{"formula": "orthorhombic WAlO4", "sg": "Cmmm", "xc": "LAK", "density of states N(E) averaged over approximately EF ± 0.4 eV [states/eV per atom]": 0.140}
{"formula": "SrCa5Ag6", "sg": "P2/m", "xc": "BLYP", "density of states N(E) averaged over approximately EF ± 0.4 eV [states/eV per atom]": 0.696}
{"formula": "Y2FePt3Si4", "sg": "C222", "case": "La substituting for Y, 1 in 6", "xc": "r2SCAN", "density of states N(E) averaged over approximately EF ± 0.4 eV [states/eV per atom]": 0.387}
{"formula": "monoclinic MnFe7Pd6Ni2", "sg": "C2", "xc": "HSE06", "density of states N(E) averaged over approximately EF ± 0.4 eV [states/eV per atom]": 0.336, "spin polarization near the Fermi level [%]": -36.86, "highest spin magnetic moment among all atomic sites [μB]": 4.078}